{"formula": "amorphous Ga2O3", "case": "O atom (bonded to 3 Ga; 3.15 Å from the defect) at an O vacancy holding two H (charge +2; as one H on metal and a hydroxyl; the missing O was bonded to 3 Ga; nearest metals Ga at 1.8 Å, Ga at 1.9 Å, Ga at 2.3 Å, Ga at 3.0 Å and Ga at 3.7 Å)", "xc": "HSE06 on r²SCAN geometries", "remark": "such values missed their lab check; a learned potential made the glass", "¹⁷O quadrupolar coupling constant C_Q [MHz]": 4.81}
{"formula": "clean alpha-Al2O3 (0001)", "case": "band of the Al-F stretch of F bonded to Al (one mode per cell) at the reacting site after the step MoF6 → MoF5* + F*, A_cell = 1.4 nm²", "xc": "DFT-PBEsol", "remark": "such values missed their lab check in r2SCAN+rVV10; the product may have lower forms", "ν̃_harm [cm⁻¹]": 812}
{"formula": "cubic boron arsenide", "sg": "F-43m", "case": "I_As defect", "xc": "DFT-HSE06", "E(+2/+1) - E_VBM [eV]": 0.97, "E_CBM - E(+2/+1) [eV]": 0.86, "E(+1/0) - E_VBM [eV]": 1.49, "E_CBM - E(+1/0) [eV]": 0.34}
{"formula": "HZO", "sg": "Pc", "case": "Ta_Hf-Sr_Hf associate, polar orthorhombic phase, Hf and Zr in alternate (001) planes, charge 0, spin 1/2, about C1 symmetry, nucleus: Hf with 7 O at 2.03 to 2.26 Å, 2.08 Å from the atom with the most spin", "xc": "r²SCAN on HSE06 geometries", "remark": "this charge is never the stable one", "spin-up minus spin-down electron count in the atom's Voronoi cell [electrons]": -0.013}
{"formula": "oxygen vacancy (V_O) in the vicinity of the β-Ga2O3(-201)/amorphous SiO2 interface", "case": "5.1 Å into the amorphous SiO2 from interface 1, total charge 0, reaction: Si-Si + HF → Si-F + H-Si", "xc": "r²SCAN+rVV10", "remark": "one path at one site in one model; an end point may not be fully relaxed; not checked against measurements", "activation barrier in the forward direction [eV]": 1.33, "energy of the transition state relative to the final state [eV]": 2.96, "E_FS − E_IS [eV]": -1.63}
{"formula": "Sc-O bond breaking by H2O2(aq), without O-O scission, in Sc2O3 modeled as a Sc(OH)F(H2O)-OSc(OH)2(H2O) cluster", "case": "plus 3 explicit H2O, etchant conc. 1 M, route beginning with attachment of the incoming group to the metal", "xc": "PBE0-D3(BJ)/SMD//B3LYP-D4", "remark": "this method missed its lab check; the metal has fewer neighbors than in many solids, so may react far more easily than its film; the metal may hold too few waters; ωB97M-V's barriers on metals are below measured ones; forms with a further bridge, which can be much lower, were left out", "largest free energy barrier at 25 °C measured from the reactants or any preceding on- or off-pathway minimum [kJ mol⁻¹]": 36.2, "log10 of the pseudo-first-order Eyring rate constant per bond in s⁻¹ at 25 °C and 1 mol/L etchant": 6.5}
{"formula": "near-interface Si dangling bond with three Si back-bonds at Al2O3/Si(001)", "case": "0.5 Å into the Si from interface 2, the lower (001) face of Si against Al2O3, total charge 0, reaction: among the atoms of Si• + HCl, a step that breaks O-H", "xc": "RPBE", "remark": "one path at one site in one model; a more direct path may be much lower; the start was held apart, and is no minimum; more than one step, with one saddle converged; the start differs between HSE06 and r2SCAN; not checked against measurements", "activation barrier in the forward direction [eV]": 0.52}
{"formula": "InSb (F-43m) with S replacing 3.12% of the Sb atoms (4.5×10²⁰ cm⁻³)", "case": "periodic doping, neutral charge state, lattice vectors held at pristine r2SCAN+rVV10 values, SOC off", "xc": "TASK on r²SCAN geometries", "remark": "not checked against measurements", "Fermi velocity relative to that of the undoped band, corrected for supercell zone folding": 0.88, "spectral weight retained by the unfolded band at E_F [%]": 79, "S contribution to the band at the Fermi level [%]": 4.0, "band weight on replaced host atom (undoped, at FS) [%]": 1.6}
{"formula": "homogeneous gas reaction in which WBr5 and AlCl3 swap ligands to yield WBr4Cl and AlBrCl2", "xc": "PBE0-D3(BJ)//ωB97X-D3(BJ)", "remark": "not checked against measurements; strong spin-orbit coupling is left out", "enthalpy change of the reaction at 298 K [kJ mol⁻¹]": 1.6}
{"formula": "Al(CH3)I2 adsorbed on Al/Cu-terminated θ-CuAl2(101)", "xc": "optB88-vdW//rev-vdW-DF2", "remark": "the same calculation in rev-vdW-DF2 missed its lab check on binding energies; some starts fell apart, so it may be short-lived", "G_ads (harmonic), 10 Pa, 200 °C [eV]": -0.35, "G_ads (harmonic), 10 Pa, 300 °C [eV]": -0.08, "G_ads (harmonic), 10 Pa, 400 °C [eV]": 0.18}
{"formula": "bare CoO(100) surface", "case": "reaction CoCl2(CO)2* + 2 H* (on O) → Co vacancy holding 2 H + CoCl2(CO)2(g) at a top Co atom (originally bonded to 5 O), A = 1.42 nm² per surface cell", "xc": "RPBE//r²SCAN+rVV10", "remark": "not checked against measurements; a state is an ion pair, not a neutral adsorbed molecule; a state may be metastable; a structure isn't fully relaxed; another spin state is close in energy; its electronic state is in doubt", "ΔE_des of the etch product [eV]": 1.68}
{"formula": "cubic yttrium(III) oxide", "case": "Si_Y-N_O associate, charge -1, spin 1/2, on the Y site with 6 O at a mean 2.28 Å, about C1 symmetry, nucleus: O with 4 Y at 2.23 to 2.30 Å, 4.26 Å from the atom with the most spin", "xc": "r²SCAN on HSE06 geometries", "remark": "this charge is never the stable one; in a test radical the isotropic part was over 25% off the all-electron value", "¹⁷O isotropic hyperfine coupling constant [MHz]": -19.5, "anisotropic part b of the ¹⁷O hyperfine interaction (A∥ = a_iso + 2b) [MHz]": -3.89}
{"formula": "perovskite PbTiO3", "case": "(110) film at 0% biaxial strain, space group P1, pseudocubic axes a ≤ b, single domain at 0 K and fixed strain", "xc": "DFT (LDA)", "remark": "the same calculation in r2SCAN+rVV10 missed its lab check; the cell is polar, so this may be a frozen ferroelectric's response; r2SCAN+rVV10 missed a lab check of how strain shifts anatase's soft mode", "induced OOP polarization at 1 MV/cm (dielectrically softer sense) [μC cm⁻²]": 15.10, "electrostatic energy density stored at 1 MV/cm in the dielectrically softer direction along the film normal [J/cm³]": 8.14}
{"formula": "α-cristobalite SiO2(101) with 4.9 single silanols per nm²", "case": "gain peak (mostly the antisymmetric N-C stretch of CH3 bonded to N; the higher in wavenumber of 2 such) in the infrared difference spectrum (after less before, reacting groups only, field normal to the surface, 20 cm-1 line width) of the step Hf-O-H* + SiH(NMe2)3 → Hf-O-SiH(NMe2)2* + HNMe2 (earlier: HfCl4 binds at O-H and loses Cl as HCl, then H2O replaces the grafted group's Cl with OH, releasing HCl (three times)), 1.6 nm² cell", "xc": "r²SCAN+rVV10", "remark": "such values missed their lab check in r2SCAN+rVV10; the product may have lower forms", "ν̃_harm [cm⁻¹]": 1204}
{"formula": "m-zirconium oxide", "case": "La_Zr-Hf_Zr associate, charge 0, spin 1/2, about C1 symmetry, nucleus: Zr with 7 O at 2.03 to 2.33 Å, 3.9 Å from the atom with the most spin", "xc": "PBEsol on HSE06 geometries", "remark": "a lower, rearranged state exists", "e²qQ/h (⁹¹Zr) [MHz]": 21.6, "spin-up minus spin-down electron count in the atom's Voronoi cell [electrons]": 0.005}
{"formula": "the reaction SiH2Cl2* → SiH2Cl* + Cl* on Ru/Si-terminated CsCl-type RuSi(110) precovered with 2.1 tmm per nm²", "case": "0.97 nm² cell, tmm: trimethylenemethane", "xc": "r²SCAN+rVV10//rev-vdW-DF2", "remark": "not checked against measurements; the surface itself rearranges; the layer rearranges into a higher form than its reference, and a lower one may exist; an adsorbed state may be short-lived; it may split as it lands", "reaction energy with each species adsorbed separately [eV]": -0.51}